Calculated properties

At the vdW-DF level, substitutional nickel on the iridium site in IrAg2CuAl4 intermetallic (space group P3m1, No. 156) (substitution level 1/4) shows a D(E) averaged from about 0.4 eV below to about 0.4 eV above E_F of 0.235 states/eV per atom.

According to DFT-PBEsol, Fe4Co2PtNi intermetallic (space group P4/mmm, No. 123) has a D(E) averaged from about 0.4 eV below to about 0.4 eV above E_F of 1.182 states/eV per atom, a spin polarisation near the Fermi level of -25.56 % and a largest atomic spin magnetic moment of 2.619 μB.

At the HSE06+D3(BJ) level, MgSc2Br6 (magnesium scandium bromide) (space group C2/m, No. 12) shows a D(E) averaged from about 0.4 eV below to about 0.4 eV above E_F of 0.388 states/eV per atom.

According to DFT-r2SCAN, LaCoAs2 (space group I4/mmm) has a D(E) averaged from about 0.4 eV below to about 0.4 eV above E_F of 0.556 states/eV per atom, a spin polarisation near the Fermi level of 6.50 % and a largest atomic spin magnetic moment of 0.881 μB.

According to r²SCAN+rVV10, CaYRh2 intermetallic (space group P4/mmm, No. 123) has a D(E) averaged from about 0.4 eV below to about 0.4 eV above E_F of 0.407 states/eV per atom.

According to OFR2, Ni2GaGeO6 (space group R3, No. 146) has a D(E) averaged from about 0.4 eV below to about 0.4 eV above E_F of 0.222 states/eV per atom, a spin polarisation near the Fermi level of 99.65 % and a largest atomic spin magnetic moment of 1.261 μB.

At the DFT-HSE06 level, substitutional zinc on the silicon site in Sc5Si2Bi (space group Fmmm, No. 69) (substitution level 1/8) shows a D(E) averaged from about 0.4 eV below to about 0.4 eV above E_F of 0.774 states/eV per atom.

According to SG4, Ge substituting for C in Sc2C (space group P-3m1) (5.56% Ge) has a D(E) averaged from about 0.4 eV below to about 0.4 eV above E_F of 0.849 states/eV per atom.

At the DFT-HSE06 level, Ti substituting for W in BaW4O12 (space group Im-3m) (1 in 8) shows a D(E) averaged from about 0.4 eV below to about 0.4 eV above E_F of 0.103 states/eV per atom.

At the r²SCAN+SOC level, substitutional zinc on the germanium site (4-fold site) in La2AgCu4Ge3 (lanthanum silver copper germanide) (space group P-4m2, No. 115) (substitution level 1/12) shows a D(E) averaged from about 0.4 eV below to about 0.4 eV above E_F of 0.386 states/eV per atom.

According to HSE12s, a neutral missing silver atom (site 2 of 3) in Ni6AuAg3In2 intermetallic (space group P3m1, No. 156) (cell size N_atoms = 36) has a D(E) averaged from about 0.4 eV below to about 0.4 eV above E_F of 0.459 states/eV per atom.

According to DFT-PBEsol, Mo2CoNi intermetallic (space group I4/mmm, No. 139) has a D(E) averaged from about 0.4 eV below to about 0.4 eV above E_F of 0.926 states/eV per atom, a spin polarisation near the Fermi level of 5.50 % and a largest atomic spin magnetic moment of 0.515 μB.

According to vdW-DF-cx, substitutional molybdenum on the tungsten site (next to 8 Nb) in ordered Ta0.25Nb0.75W (space group Pmmm, No. 47) (x_Mo = 6.25%) has a D(E) averaged from about 0.4 eV below to about 0.4 eV above E_F of 0.746 states/eV per atom.

At the optB88-vdW level, Pa3P4 (space group I-43d) shows a D(E) averaged from about 0.4 eV below to about 0.4 eV above E_F of 1.448 states/eV per atom.

At the DFT (LDA) level, a neutral missing antimony atom in BaIn2Sb (barium indium antimonide) (space group P4mm, No. 99) (cell size N_atoms = 32) shows a D(E) averaged from about 0.4 eV below to about 0.4 eV above E_F of 0.369 states/eV per atom.

At the AM05 level, substitutional copper on the nickel site in RhNiP (rhodium nickel phosphide) (space group P4/nmm, No. 129) (substitution level 1/8) (remark: doubtful) shows a D(E) averaged from about 0.4 eV below to about 0.4 eV above E_F of 0.242 states/eV per atom.

At the r²SCAN+rVV10 level, Sc3AsSe2 (space group C2/m, No. 12) shows a D(E) averaged from about 0.4 eV below to about 0.4 eV above E_F of 0.484 states/eV per atom.

According to DFT-PBEsol, a neutral He interstitial in YPdAs (space group P4/nmm) (24-atom cell) has a D(E) averaged from about 0.4 eV below to about 0.4 eV above E_F of 0.172 states/eV per atom.

At the DFT-HSE06 level, Au substituting for Ru (site 2 of 2) in 6H-BaRuO3 (space group P63/mmc) (1 in 6) shows a D(E) averaged from about 0.4 eV below to about 0.4 eV above E_F of 0.324 states/eV per atom.

At the DFT-PBEsol level, substitutional phosphorus on the nitrogen site (site 3 of 3) in Ti7C2N5 (space group R-3m, No. 166) (x_P = 5%) shows a D(E) averaged from about 0.4 eV below to about 0.4 eV above E_F of 0.362 states/eV per atom.

According to HISS, a neutral missing vanadium atom in Ta2V3Ni intermetallic (space group R-3m, No. 166) (cell size N_atoms = 24) has a D(E) averaged from about 0.4 eV below to about 0.4 eV above E_F of 0.712 states/eV per atom.

According to r²SCAN+rVV10, MgPt2Zn2Ga2 intermetallic (space group R-3m, No. 166) has a D(E) averaged from about 0.4 eV below to about 0.4 eV above E_F of 0.246 states/eV per atom.

According to DFT-HSE06, a neutral tin antisite on the nickel site (next to 4 Cu, 4 Ni and 4 Sn) in Ni3Cu3Sn2 intermetallic (space group Pmmm, No. 47) (cell size N_atoms = 32) has a D(E) averaged from about 0.4 eV below to about 0.4 eV above E_F of 0.310 states/eV per atom.

According to DFT-HSE06, a neutral platinum antisite on the selenium site (site 2 of 2) in Pt3TeSSe4 (space group P3, No. 143) (cell size N_atoms = 27) has a D(E) averaged from about 0.4 eV below to about 0.4 eV above E_F of 0.151 states/eV per atom.